DFT results

At the DFT-PBEsol level, the (100) In2Al3N5 surface in C2, no. 5 (7.3 Å thick film) shows an ionization energy of 4.13 eV.

According to r2SCAN+D3(BJ)-ATM, a two-dimensional crystal of Mo5S6Se4 in Cm, no. 8 (thickness of 2 layers) has an ionization energy of 5.49 eV.

At the DFT-HSE06 level, the (11-20) lanthanum sulfofluoride surface in P-6m2, no. 187 (16.4 Å thick film) shows an ionization energy of 5.68 eV.

According to DFT-r2SCAN, the (010) surface of InGa2AsSb2 in Cm (4.3 Å film) has an ionization energy of 5.13 eV.

According to WC, the (110) MgMnF4 surface in C2/c, no. 15 (9.2 Å thick film) has an ionization energy of 5.34 eV.

At the HISS level, the (010) CdZn3Se2Te2 surface in Cm, no. 8 (10.5 Å thick film) shows an ionization energy of 6.24 eV.

According to DFT-HSE06, the (11-20) SrAuP surface in P63/mmc, no. 194 (4.3 Å thick film) has an ionization energy of 3.82 eV.

At the DFT-HSE06 level, the (11-20) SrCaNF surface in R3m, no. 160 (9.0 Å thick film) shows an ionization energy of 2.90 eV.

According to DFT-r2SCAN, the (11-20) LiAuC2 surface in P-6m2, no. 187 (5.6 Å thick film) has an ionization energy of 5.86 eV.

At the DFT-r2SCAN level, the (110) BaWN3 surface in C2/m, no. 12 (14.9 Å thick film) shows an ionization energy of 2.61 eV.

At the HISS level, the (100) In4AlSb5 surface in I-4m2, no. 119 (4.6 Å thick film) shows an ionization energy of 5.40 eV.

At the DFT-HSE06 level, the (10-10) surface of Ca3STe2 in P63/mmc (3.7 Å film) shows an ionization energy of 4.14 eV.